DFT results

compound	symmetry	system	functional	remark	substitution energy [eV]
SrMg2FeH8	P-3m1	Ga substituting for Mg, 1 in 6	PW91	doubtful: it includes the strain energy of another functional's geometry	2.2
ZrGa3	I4/mmm	scandium-for-zirconium substitution, 1 of 9 replaced	PBEsol	-	0.2
Sn4S7Se	P1	Te substituting for S (site 4 of 7), 1 in 14	PBE+D3(BJ)	-	0.9
HfSiC2	P63mc	Al substituting for Si, under +0.8% of biaxial strain in the (0001) plane (on the ordered crystal's own axes), 1 in 8	PET-OMAD-S (machine-learned potential)	-	0.6
RbKTiCl6	F-43m	tin-for-titanium substitution, 1 of 4 replaced	SevenNet-0 (machine-learned potential)	-	2.9
Ag2SiTeO6	R3	germanium-for-silicon substitution, 1 of 4 replaced	LDA	-	3.0
BiSbSTe2	-	tin-for-bismuth substitution in a sheet, 1 of 4 replaced	PBE	doubtful	0.4
MnB2	P6/mmm	cobalt-for-manganese substitution, 1 of 8 replaced	MACE-MPA-0 (machine-learned potential)	-	0.9